| formula | symmetry | case | method | remark | result |
|---|---|---|---|---|---|
| orthorhombic Hf3GeO | #63 | -1.2% strain applied along the [100] axis | mBEEF | doubtful: the k-mesh, or the interpolation on it, may be too coarse | electronic DOS in a window of about ±0.2 eV centered on the Fermi energy 0.282 states/eV per atom |
| orthorhombic RhCo3 | #44 | - | r²SCAN | - | electronic DOS in a window of about ±0.2 eV centered on the Fermi energy 0.801 states/eV per atom; mean Fermi velocity ⟨v_F⟩ 3.477 10⁵ m/s; spin polarization P close to the Fermi level -60.55 %; highest spin moment of any atom 1.988 μ_B; orbital moment m_orb of the most strongly magnetic element 0.090 μ_B |
| tetragonal HfPd8 | #139 | - | LDA | - | electronic DOS in a window of about ±0.2 eV centered on the Fermi energy 0.969 states/eV per atom |
| monoclinic Sc2FeRu3C2P2 | #8 | ε_biax = +0.8% in the (100) plane | LDA | - | electronic DOS in a window of about ±0.2 eV centered on the Fermi energy 0.401 states/eV per atom |